First-principles data

Within DFT-r2SCAN, a (001)-oriented W6Al4Ge3Si4 surface in I4/mmm is found to have a surface formation energy of 1.1 J/m².

Within RPBE, a (0001)-oriented hexagonal Fe3Sn surface (slab: large) is found to have a DFT-RPBE adsorption energy E_ads of H of -0.70 eV, a DFT-RPBE adsorption energy E_ads of Cl of -1.34 eV and a hydrogen adsorption energy minus chlorine adsorption energy calculated with the RPBE functional of 0.64 eV.

Within DFT-r2SCAN, PtIn in C2/m is found to have a bulk modulus K of 146 GPa.

Within DFT-r2SCAN, Co3Ni2Pt in C2 is found to have a density ρ of 11.73 g/cm^3, an energy relative to competing phases of 55 meV per atom, a cohesive energy of 4.89 eV per atom and a N(E_F) of 0.81 per eV per atom.

Sc6Os6Ga16Sn in Fm-3m was studied in DFT-r2SCAN, where its shear modulus G equals 71 GPa and its tensile modulus equals 178 GPa.

Ba3PdV4(PO4)8 in P1 was studied in r2SCAN+U (remark: the magnetic order is undecided), where its maximum magnetic moment on an individual atom equals 0.82 μ_B, its magnetization equals 0.07 T and its magnetic energy difference ΔE = E_other − E_FM (lowest-energy other order) equals 0.0 meV per magnetic atom.

Within DFT-r2SCAN, NbPt in Pmmn is found to have an average volume per atom of 16 Å^3/atom.

When GeS2 (amorphous) is measured, the shear modulus is 6.06 GPa (glass, listed for glass transition range) and the Young's modulus is 20 GPa. Within r2SCAN+rVV10, tetragonal GeS2 in I-42d is found to have a shear modulus G of 17 GPa and a tensile modulus of 42 GPa.

Within DFT-r2SCAN, Nd2BI3Br6 in P63/mcm is found to have a density ρ of 3.84 g/cm^3 and an energy relative to competing phases of 28 meV per atom.

Within r2SCAN+rVV10, GaGeSe4 in I-42m is found to have a formation energy per atom of -0.4 eV per atom.

Within DFT-HSE06, BiMgSbO6 in P312 is found to have a computed electronic band gap of 2.9 eV.

Within r2SCAN+rVV10, the (11-20) surface of Tb7MnBr12 in R-3 is found to have a ΔE_ads(CO) with the XC functional of this run of -0.56 eV and an adsorbate bond length d(CO) of 1.130 Å.